{"compound": "Pb7Si2C3", "space_group": "P3m1", "method": "r²SCAN", "atomic volume [Å^3/atom]": 24}